{"formula": "ScZnGaGe", "sg": "Pmmm", "xc": "r2SCAN", "net magnetic moment μ [μB/atom]": 0.00}
{"formula": "KSnSb", "sg": "P63mc", "case": "temperature: 300", "xc": "r2SCAN", "κ_ph ∥ c (300 K, BTE, r2SCAN) [W/(m·K)]": 0.89}
{"formula": "Sc5SiS4", "sg": "I4/m", "xc": "r2SCAN", "E_f [eV per atom]": -1.88}
{"formula": "Mg2HgPo3", "sg": "Fdd2", "xc": "r2SCAN", "net magnetic moment μ [μB/atom]": 0.00}